Simulation summary

We ran HSE06 on cesium rubidium neptunium telluride (Cs3RbNp2Te6) (C2/m) and found that its calculated band gap is 1.00 eV.

We ran HSE06 on W3Te4Se2 (P3m1) and found that its calculated band gap is 0.68 eV.

We ran r2SCAN+rVV10 on Ag3OsBr6Cl2 (C2/m) and found that its calculated band gap is 0.00 eV.

When TiCoRhGa (F-43m) is calculated with r2SCAN, the calculated band gap is 0.00 eV.

We ran HSE06 on Li4ZnTeO6 (C2) and found that its calculated band gap is 4.78 eV.

When CuMgZnF6 (P42nm) is calculated with HSE06, the calculated band gap is 4.48 eV.

We ran r2SCAN on Rh3Ga2Al2 (R-3m) and found that its calculated band gap is 0.00 eV.

We ran HSE06 on Ho(OH)S (P21/m) (remark: 4f levels left out) and found that its calculated band gap is 3.69 eV.

We ran r2SCAN on CoNiRh (Imm2) and found that its calculated band gap is 0.00 eV.

When CuZnF5 (C2/c) is calculated with HSE06, the calculated band gap is 3.00 eV.

We ran HSE06 on potassium barium scandium chloride (KBaScCl6) (P-31c) and found that its calculated band gap is 5.60 eV.

We ran HSE06 on actinium silver plutonium oxide (Ac2AgPuO8) (P-1) and found that its calculated band gap is 2.29 eV.

When cerium protactinium nitride (Ce5PaN6) (C2/m) is calculated with HSE06, the calculated band gap is 0.00 eV.

When barium titanium oxide (Ba2Ti7O16) (R-3) is calculated with HSE06, the calculated band gap is 4.01 eV.

We ran HSE06 on barium holmium copper telluride (BaHoCuTe3) (Cmcm) (remark: 4f levels left out) and found that its calculated band gap is 1.12 eV.

We ran HSE06 on the Fe-Ni-Ir-Ga compound FeNiIr4Ga2 (P4/mmm) and found that its calculated band gap is 0.00 eV.